DFT results

Calculations on an O vacancy holding one H (charge 0; as H on metal; the missing O was bonded to 1 In and 2 Zn; nearest metals Zn at 1.8 Å, Zn at 1.9 Å, In at 2.7 Å, Zn at 3.2 Å and Zn at 3.7 Å) in amorphous In-Zn oxide (In:Zn = 1:1) with HSE (remark: not checked against measurements; a learned potential made the glass; a separate and much higher structure than the next lower charge's) yield an energy with respect to the mean of the two adjacent charge states (positive means this state is never stable) of 1.92 eV.
With HSE, we obtain for an O vacancy with one H 2.4 Å away (charge 0; as H on metal; the missing O was bonded to 1 In and 2 Ga; the metals nearest to the vacant site are In at 1.8 Å, In at 2.4 Å, Ga at 2.6 Å, Zn at 3.0 Å and Ga at 3.5 Å) in amorphous In-Ga-Zn oxide (In:Ga:Zn = 2:1:1) (remark: not checked against measurements; a learned potential made the glass) an energy with respect to the mean of the two adjacent charge states (positive means this state is never stable) of 1.95 eV.
With HSE, we obtain for interstitial H (charge 0; as H on metal; nearest metals Zn at 1.8 Å, In at 2.4 Å, Zn at 2.6 Å, In at 2.7 Å and Zn at 2.8 Å) in amorphous InGaZnO4 of low density (5.24 g/cm³) (remark: not checked against measurements; a learned potential made the glass; the structure isn't a minimum in HSE06) an energy relative to the mean of the two neighbouring charge states, positive if this form is never stable, counting only the hydride at -1 of 2.02 eV.
With HSE, we obtain for interstitial H (charge 0; as H on metal; nearest metals Ga at 1.8 Å, Ga at 2.2 Å, Ga at 2.6 Å, Ga at 2.8 Å and Ga at 3.4 Å) in Ga2O3 in the amorphous phase (remark: not checked against measurements; a learned potential made the glass) an energy relative to the mean of the two neighbouring charge states, positive if this form is never stable, counting only the hydride at -1 of 2.35 eV.